crystal & symmetry & system & functional & computed bandgap energy [eV] \\
\hline
MgIn2GeN4 & No. 121 & - & LDA & 1.0 \\
Ga4N3As & P3m1 & +3% biaxial strain in the (10-10) plane, other dimensions held & HSE12 & 0.0 \\